DFT results

Sr2YFe3O8 [No. 123] / r2SCAN+U / shear modulus μ 73 GPa / E-modulus 189 GPa
Hf2W7Bi [No. 123], (001) surface / DFT-r2SCAN / γ_surf 0.2 J/m2
Ru3P4 [No. 31] / r2SCAN+rVV10 / total magnetic moment per atom 0.0 Bohr magnetons per atom
diiron trioxide [No. 194] / r2SCAN+U / density 4.95 g/cm^3; vs lab value: Fe2O3 (hematite, R-3c): density 5.2 g/cm³ (293 K)
LiTiVC14S4 [P1] / DFT-r2SCAN / formation energy -0.4 eV atom⁻¹
Ba2AgC [C2/m] / DFT-r2SCAN / cell volume per atom 39 Å³ per atom
V2NiCu [No. 67] / DFT-r2SCAN / cell volume per atom 12 Å³ per atom
BaZr2F10 [No. 15] / DFT-r2SCAN / density 4.24 g/cm^3 / E_hull (compound itself excluded from the hull) 14 meV per atom / cohesive energy 5.82 eV atom⁻¹; vs lab value: BaZr2F10 (β): density 4.35 g/cm³
TiIn [No. 123], (211) surface / DFT-PBEsol / work function 4.2 eV
YThFe2Rh2GeSi3 [No. 99] / DFT-r2SCAN / formation energy -0.8 eV atom⁻¹
lithium tetraiodoindate [No. 14], (011) surface / r2SCAN+rVV10 / VBM depth below vacuum 6.7 eV
Cu3ZnTe4 [Cm], (010) surface / r2SCAN+rVV10 / work function 5.1 eV